{"formula": "Sc₄InBAs₆", "sg": "P3m1", "xc": "r2SCAN", "formation energy from the elements [eV atom⁻¹]": -0.63}
{"formula": "TiMoSeS", "sg": "P3m1", "case": "under uniaxial strain of +1.5% in the [112̄0] direction", "xc": "PBEsol", "average lateral strain [%]": -0.419}
{"formula": "zinc-blende SnC", "sg": "F-43m", "xc": "r2SCAN", "c44 [GPa]": 124.2, "Voigt-Reuss-Hill Poisson ratio ν_VRH": 0.223, "empirically estimated Vickers hardness [GPa]": 13.98, "polycrystalline P-wave velocity [km/s]": 6.211, "polycrystalline transverse sound velocity [km/s]": 3.707, "Debye temperature from elastic constants [K]": 483.7}
{"formula": "LiAg₇", "sg": "Fm3̄m", "case": "constrained to the LiPt₇ lattice", "xc": "LAK", "calculated electronic band gap [eV]": 0.00}
{"formula": "HgZrO₂Se", "sg": "P4/mmm", "xc": "PBE", "remark": "doubtful: it includes the strain energy of another functional's geometry", "formation energy from the elements [eV atom⁻¹]": -1.65}
{"formula": "GeSiO4", "sg": "Cc", "case": "+1.6% biaxial strain in the (001) plane, other dimensions held", "xc": "revPBE", "strain energy E_s [meV per atom]": 2.097, "mean in-plane normal stress in the tension-positive convention [GPa]": 1.302}
{"formula": "MgCoZn₈O₁₀", "sg": "P3m1", "xc": "PBE+U", "magnetization M [Bohr magnetons per atom]": 0.15}
{"formula": "tetragonal La₂CoO₄", "sg": "I4/mmm", "xc": "vdW-DF2", "calculated electronic band gap [eV]": 0.00}
{"formula": "SnSi2CO8", "sg": "P-4m2", "xc": "LDA", "volume per atom [Å³ per atom]": 16.8}
{"formula": "Nb₂Ge₃C₅", "sg": "R3m", "case": "constrained to the Nb₂Si₃C₅ lattice", "xc": "LAK", "average DOS within approximately ±0.2 eV of the Fermi level [states/eV per atom]": 0.327}
{"formula": "InGaPSb", "sg": "R3m", "case": "under uniaxial strain of -1.5% in the [112̄0] direction", "xc": "SevenNet-l3i5 (machine-learned potential)", "strain energy E_s [meV per atom]": 0.945, "longitudinal stress in uniaxial tension (+) or compression (−) [GPa]": -0.722}
{"formula": "In₂NP", "sg": "P3m1", "xc": "RPBE", "volume per atom [Å³ per atom]": 22.0}
{"formula": "TiCoGe", "sg": "P-62m", "case": "+1.5% biaxial strain in the (0001) plane", "xc": "PBEsol", "average DOS within approximately ±0.2 eV of the Fermi level [states/eV per atom]": 0.958, "near-E_F spin polarization [%]": 4.87, "maximum site-projected spin moment [μ_B]": 0.178}
{"formula": "LaLuS₂Cl₂", "sg": "R3m", "case": "at p = 6 GPa", "xc": "PBE", "a [Å]": 4.618, "lattice parameter c [Å]": 22.33, "ρ_calc [g/cc]": 5.422, "average nearest-neighbor distance ⟨d_NN⟩ [Å]": 2.722, "avg. NN distance at the Lu site (8 neighbors) [Å]": 2.773}
{"formula": "CdAu3", "sg": "Pm-3m", "xc": "WC", "remark": "doubtful", "average DOS within approximately ±0.2 eV of the Fermi level [states/eV per atom]": 0.299, "mean Fermi velocity ⟨v_F⟩ [10⁵ m/s]": 11.48}
{"formula": "AgIn", "sg": "P4/mmm", "case": "biaxially strained by -1% in the (100) plane", "xc": "PBEsol", "lattice parameter c [Å]": 4.143, "ρ_calc [g/cc]": 9.345, "average nearest-neighbor distance ⟨d_NN⟩ [Å]": 3.011, "minimum first-shell distance around Ag [Å]": 3.011, "longest center-to-vertex distance in the Ag coordination polyhedron [Å]": 3.136, "strain along the (100) plane normal [%]": 1.926}